| Crystal | Case | Functional | Density of states within about 0.2 eV of the Fermi energy [states/eV per atom] |
|---|---|---|---|
| 3R-NbS2 | sheet, 1-layer | r²SCAN+rVV10 | 0.837 |